Computed values

- Hf3S3Se2Te in R3, No. 146: rVV10 volume 25 A^3/atom
- Ca4Ag2AuBi in R-3m: DFT-PBEsol volume 25 A^3/atom
- Ir4CuAl2Ga in Fmm2: PET-OMAD-S (machine-learned potential) volume 13 A^3/atom
- ScVFe2 in P4/mmm: vdW-DF3-opt2 volume 13 A^3/atom
- Ru2Co4NiPtAl8 in I4/mmm: DFT-r2SCAN volume 12 A^3/atom
- LiZnCl3 in Cmc21: DFT (LDA) volume 20 A^3/atom
- Ag2Zn4AlGaO8 in Amm2, No. 38: DFT-PBEsol (remark: doubtful: it relaxed to a cell whose proportions differ from the given one's by over 8%) volume 12 A^3/atom
- ZnInSiN3 in Cc: DFT-r2SCAN volume 12 A^3/atom